DFT results

| Crystal | Space group | System | Method | Remark | ΔE$_{seg}$ (site adjacent to the fault plane, nearest position, negative = segregation favored) [eV] | E$_{seg}$ at the most stable site near the fault, negative for binding [eV] | Δγ per 1% of sites (dilute random solution estimate) [mJ/m²] |
|---|---|---|---|---|---|---|---|
| TaSi$_2$ | P6$_2$22, no. 180 | substitutional Pd on the Ta site at a stacking fault on the (0001) plane, displacement vector 1/6[2$\bar{1}$$\bar{1}$0] | r2SCAN meta-GGA | not checked against measurements | 0.303 | -0.377 | -1.6 |